Calculated properties

* orthorhombic niobium manganese phosphide (NbMnP) [#62]: r2SCAN meta-GGA volume 13 Å³/atom
* orthorhombic intermetallic SrPdIn [#62], neutral vacancy on the Sr sublattice, Sr-rich: r2SCAN meta-GGA unrelaxed formation energy 2.79 eV, change of net moment 0.0 μB
* stannite-type CZGeS, (1 1 0) facet, outermost layer a half-occupied layer of Cu2S2, subsurface ZnGeS2: r2SCAN meta-GGA surface energy 0.7 J/m2
* monoclinic CaGe2VO7 [#5], (0 0 1) facet, outermost layer O, subsurface O and CaV, from the bulk band edges: HSE06 hybrid DFT electron affinity 3.9 eV
* monoclinic lithium tetrafluoroaurate (LiAuF4) [#15], interstitial F: r2SCAN with HSE06 band edges zero phonon line (hole capture at charge -1) 2.34 eV, relaxation energy (hole capture at charge -1) 1.03 eV, mean phonon energy (hole capture at charge -1) 20 meV, lower bound on the Huang Rhys factor (hole capture at charge -1) 52.4, classical barrier to nonradiative capture (hole capture at charge -1) 0.41 eV, emission peak if radiative (hole capture at charge -1) 1.31 eV
* Zr(O0.9375S0.0625)2 [#14], disordered solid solution: r2SCAN meta-GGA volume 12 Å³/atom
* tetragonal intermetallic Sr4Ca3Mg [#123], (1 0 1) facet, outermost layer Ca, subsurface Ca: r2SCAN meta-GGA work function 2.9 eV
* zinc-blende ZnTe, W interstitial, in the growth that favours it most: r2SCAN+rVV10 with HSE06 band edges formation energy with Fermi level at valence band top (charge -3) 13.18 eV
* monoclinic ScSbSe3 [#11], Zr-on-Sc substitution: HSE06 hybrid DFT (remark: further charges may be stable) transition level above valence band (+1/-1) 0.94 eV, transition level below conduction band (+1/-1) 0.20 eV, transition level above valence band (-1/-2) 0.96 eV, transition level below conduction band (-1/-2) 0.17 eV
* Ba5Sb3 [P63/mcm], (0001) surface, ending in half a plane of Ba over Ba3Sb3: r2SCAN+rVV10 outer atoms move out from slab middle (Ba) -0.10 Å
* tetragonal dysprosium copper antimonide (DyCuSb2) [#129], (0 0 1) facet, outermost layer 2 Sb, subsurface Dy: r2SCAN meta-GGA work function 5.1 eV
* C15 Cr2Ti, (3 1 1) facet, outermost layer Cr, subsurface Ti and, on the other side, outermost layer Ti, subsurface 3 Cr: r2SCAN meta-GGA mean surface energy 3.22 J/m², mean tensile surface stress averaged over directions 2.0 N/m